Computed values

Ba2TeI (space group R-3m, No. 166) by r2SCAN+rVV10 → ΔE_f -1.9 eV/atom
IrPSeS3 (space group C2/m, No. 12) by r2SCAN+rVV10 shifted to the HSE06 gap → static refractive index n(0) 2.86, ε_∞ 8.19, RI at 589 nm 3.16, static electronic birefringence 0.627, optical birefringence at 589 nm 0.860, lowest photon energy with direct absorption coefficient α_dir ≥ 1 μm⁻¹ 2.61 eV
Rh6Zn5Sn (space group Cmmm) by r2SCAN meta-GGA → bare conduction-electron plasma energy E_p 5.86 eV, minimum Drude plasma frequency over polarization directions 5.69 eV, lowest plasmon energy 18.64 eV, solar absorptance of an opaque sample 40 %, visible light transmittance of a 10 nm film 27 %, width of the hyperbolic region 0.00 eV
Y2GeO7C (space group P-1, No. 2) by r2SCAN + SOC → SOC-induced valence-band spin splitting 0.00 meV, spin-splitting coefficient α_VB 0.00 eV Å, SOC-induced conduction-band spin splitting 0.00 meV, k-linear conduction-band spin-splitting coefficient 0.00 eV Å